DFT results

Crystal, System, Theory, Remark, Wall energy [mJ/m²]
(010) 180° DW in polar Pca21-phase Zr₀.₈₂₁Ce₀.₁₇₉O₂, "phase flip of the tetragonal pattern, polar layers coincident across the wall, Pbca-like local stacking, a single random decoration of 168 lattice sites", r2SCAN on r2SCAN+rVV10 geometries, not checked against measurements, -4